compound; space group; system; functional; remark; result; measured
NiTiAs; P6₃/mmc; in the HfNiAs lattice; PBEsol; -; "avg. NN distance r_NN 2.435 Å; avg. NN distance at the Ti site (12 neighbors) 2.854 Å"; -
theta-Al2O3; C2/m; -; HSE06; -; calculated lowest direct band-gap energy E_dir 6.876 eV; Al2O3 (α, R-3c): band gap 8.8 eV (direct)
Ca3HgF8; Pm-3m; -; r²SCAN; -; volume 14 Å³/atom; -
ZrRu2Sn; Fm-3m; +1% biaxial strain in the (001) plane, other dimensions held; HSE06; -; "strain energy E_s 5.202 meV/atom; mean biaxial stress (tension positive) 4.953 GPa"; -
Sr₂SiF₈; C2/m; -; LDA; doubtful; reciprocal of the direction-averaged inverse hole effective mass 2.277 m0; -
MgCd2ZnS4; Pmm2; -; PBEsol; -; formation energy per atom -0.9 eV per atom; -
MgHN; Ama2; -; HSE06; -; calculated electronic band gap 3.9 eV; -
GaCoRe₂; F-43m; -; PBEsol; -; formation energy per atom 0.1 eV per atom; -
Ag₂YSi₂; I4/mmm; -; r2SCAN+rVV10; -; volume 18 Å³/atom; -
ordered In₀.₆₂₅Ga₀.₃₇₅As; R3m; -; r²SCAN; -; formation energy per atom -0.4 eV per atom; -
Y2ScInN4; I4/mmm; at 6 GPa; PBEsol on HSE06 bands with spin–orbit coupling; -; "hole mobility at 300 K averaged over x, y and z 102.9 cm²/(V s); mobility of holes parallel to the basal plane at T = 300 K 145.7 cm²/(V s); out-of-plane (c-axis) hole mobility at 300 K 17.22 cm²/(V s)"; -
Mg3Zr4Al; P4/mmm; -; r²SCAN; -; "density ρ 4.560 g/cm^3; avg. NN distance r_NN 3.006 Å; unit-cell edge length a 3.493 Å; cell length c 13.87 Å; average Zr-site bond length (first coordination sphere) 3.139 Å"; -